Calculations on a neutral zirconium-on-molybdenum antisite defect (Zr_Mo) in HfZrMoN₃ [P6₃mc, #186] (48-atom cell, from the pure elements) with PET-OMat-S (machine-learned potential) yield an energy of formation of -3.99 eV.
Calculations on a neutral missing gallium atom (v_Ga) in Zr₁₀Ga₃Sb₃ [P-62m, #189] (32-atom cell, from the pure elements) with PBEsol yield an energy of formation of 3.74 eV.